First-principles data

With r²SCAN, we obtain for Ti2Ta3 in C2/m an electronic density of states near the Fermi level (within about 0.2 eV) of 1.431 states/eV per atom.

With PBEsol, we obtain for Fe3Ir4Ga in P4/mmm an electronic density of states near the Fermi level (within about 0.2 eV) of 0.998 states/eV per atom, a spin polarisation in the vicinity of the Fermi level of -25.42 %, a VRH shear modulus G of 75.86 GPa, an E_VRH of 205.9 GPa, a c11 of 383.7 GPa and a c12 of 108.2 GPa.

Calculations on cubic AlCuPtTi in F-43m, No. 216 with r²SCAN yield an electronic density of states near the Fermi level (within about 0.2 eV) of 0.365 states/eV per atom, a Fermi velocity averaged over the Fermi surface of 2.746 10⁵ m/s, a direction-averaged Drude plasma frequency of 1.883 eV and a ρ × λ (directional average) of 33.80 10⁻¹⁶ Ω m².

With optB88-vdW, we obtain for orthorhombic Al3Ni2 in Immm, No. 71 (+2% (100) biaxial strain) an electronic density of states near the Fermi level (within about 0.2 eV) of 0.433 states/eV per atom.

With HSE06, we obtain for cubic MgSiZn in F-43m, No. 216 (lattice fixed to that of MgZnGa) an electronic density of states near the Fermi level (within about 0.2 eV) of 0.149 states/eV per atom.

With r²SCAN+SOC, we obtain for CaAu3B in P-6m2 an electronic density of states near the Fermi level (within about 0.2 eV) of 0.351 states/eV per atom.

Calculations on TiTaCr4 in F-43m (-1% biaxial strain in the (110) plane) with r²SCAN yield an electronic density of states near the Fermi level (within about 0.2 eV) of 0.558 states/eV per atom, an E_strain of 3.139 meV atom⁻¹ and a mean in-plane stress σ∥ (positive = tensile) of -3.779 GPa.

Calculations on tetragonal IrNb3Pd2 in P4/mmm, No. 123 with PBEsol yield an electronic density of states near the Fermi level (within about 0.2 eV) of 0.764 states/eV per atom, a VRH shear modulus G of 92.07 GPa, an E_VRH of 243.9 GPa, a c11 of 409.4 GPa, a c12 of 111.6 GPa and a c13 of 165.8 GPa.